Compound & Symmetry & System & Functional & Remark & Result \\
\hline
NbTaB₃ & Amm2, orthorhombic & uniaxial strain ε = +1% along [010] & TM & - & DOS within ~0.2 eV of EF 0.267 states/eV per atom \\
IrGe₂ & C2/m, monoclinic & - & DFT (r2SCAN) & - & DOS within ~0.2 eV of EF 0.305 states/eV per atom \\
In₃PAs₂ & Immm, orthorhombic & - & rVV10 & - & DOS within ~0.2 eV of EF 0.610 states/eV per atom \\
Ta2VWN4 & P3m1 & -3.6% biaxial strain in the (0001) plane & r2SCAN+rVV10 & - & DOS within ~0.2 eV of EF 0.220 states/eV per atom \\
Pd₃Ni & Cmmm, orthorhombic & in the PtPd₃ lattice & MS0 & - & DOS within ~0.2 eV of EF 1.113 states/eV per atom; average Fermi velocity 3.086 10⁵ m/s; spin polarization ratio near the Fermi energy -64.97 %; maximum site-projected spin moment 1.193 Bohr magnetons \\
A15 IrMo₃ & - & - & hybrid DFT (HSE06) & - & DOS within ~0.2 eV of EF 0.684 states/eV per atom \\
GdPdSn & P-62m & on the lattice of GdPdAl & MVS & - & DOS within ~0.2 eV of EF 0.305 states/eV per atom; spin polarization ratio near the Fermi energy 14.90 %; maximum site-projected spin moment 6.856 Bohr magnetons \\
Mo₅Mn₄V & P4/mmm, tetragonal & - & DFT (PBEsol) & - & DOS within ~0.2 eV of EF 1.214 states/eV per atom; VRH shear modulus G 86.39 GPa; Young's modulus (Voigt–Reuss–Hill average) 234.9 GPa; elastic constant C11 386.3 GPa; elastic constant C12 227.3 GPa; elastic constant C13 219.2 GPa \\
Pd₃CaGe & Imma, orthorhombic & in the BaPd₃Ge lattice & DFT (r2SCAN) & - & DOS within ~0.2 eV of EF 0.404 states/eV per atom; VRH shear modulus G 21.43 GPa; Young's modulus (Voigt–Reuss–Hill average) 55.13 GPa; Poisson's ratio (Voigt–Reuss–Hill average) 0.286; polycrystalline longitudinal elastic wave velocity vl 3.298 km/s; polycrystalline shear wave velocity 1.804 km/s \\
Au₂Mg₂SrSi₂ & R3̄m, rhombohedral & - & rSCAN & - & DOS within ~0.2 eV of EF 0.198 states/eV per atom \\
ZnAu₅ & P6̄2m, hexagonal & - & DFT (PBEsol) & - & DOS within ~0.2 eV of EF 0.280 states/eV per atom \\
Mo3Cr2 & P4/mmm & +2.4% uniaxial strain along [001], other dimensions held & DFT (PBEsol) & - & DOS within ~0.2 eV of EF 0.682 states/eV per atom; strain-induced change in total energy 11.00 meV atom⁻¹; σ (uniaxial, tension positive) 10.75 GPa \\
hexagonal Ni2In & P63/mmc & - & hybrid DFT (HSE06) & - & DOS within ~0.2 eV of EF 0.405 states/eV per atom \\
Pt₃ZrGe₂Si₂ & Pm, monoclinic & in the ZrNi₃Ge₂Si₂ lattice & DFT (LDA) & - & DOS within ~0.2 eV of EF 0.411 states/eV per atom \\
Ga₄La₅ & C2/m, monoclinic & in the La₅Si₄ lattice & DFT (r2SCAN) & - & DOS within ~0.2 eV of EF 0.808 states/eV per atom \\
Ir₅MnV₄ & P4/mmm, tetragonal & - & TPSS & - & DOS within ~0.2 eV of EF 1.133 states/eV per atom; spin polarization ratio near the Fermi energy 6.86 %; maximum site-projected spin moment 2.986 Bohr magnetons \\
AlCoPtMn & F4̄3m, cubic & - & HSE12s & - & DOS within ~0.2 eV of EF 0.348 states/eV per atom; spin polarization ratio near the Fermi energy -27.35 %; VRH shear modulus G 64.89 GPa; Young's modulus (Voigt–Reuss–Hill average) 165.7 GPa; elastic constant C11 176.3 GPa; elastic constant C12 97.74 GPa \\
B20 SnRh & - & - & DFT (LDA) & - & DOS within ~0.2 eV of EF 0.296 states/eV per atom \\
Bi₃FeRh₄La₂ & P4̄m2, tetragonal & - & DFT (r2SCAN) & not the ground state & DOS within ~0.2 eV of EF 0.626 states/eV per atom; spin polarization ratio near the Fermi energy -33.23 %; VRH shear modulus G 23.59 GPa; Young's modulus (Voigt–Reuss–Hill average) 65.95 GPa; elastic constant C11 144.8 GPa; elastic constant C12 63.64 GPa \\
Ga₄Ti₂Er & I4/mmm, tetragonal & - & OFR2 & doubtful & DOS within ~0.2 eV of EF 1.248 states/eV per atom; spin polarization ratio near the Fermi energy -41.88 % \\
Zr₄N₅ & I4/m, tetragonal & +1.6% equibiaxial strain in (001), other strain components zero & DFT (r2SCAN) & - & DOS within ~0.2 eV of EF 0.210 states/eV per atom; strain-induced change in total energy 7.797 meV atom⁻¹; ⟨σ∥⟩ (tension positive) 5.896 GPa \\
A15 RhCr₃ & Pm3̄n, cubic & - & DFT (PBEsol) & - & DOS within ~0.2 eV of EF 1.583 states/eV per atom \\
Sn₂Ca₃BaSb₄ & C2, monoclinic & external pressure of 1 GPa & DFT (PBEsol) & - & DOS within ~0.2 eV of EF 0.377 states/eV per atom \\
W2RuNi & P4/mmm & - & WC & - & DOS within ~0.2 eV of EF 0.558 states/eV per atom; average Fermi velocity 4.900 10⁵ m/s \\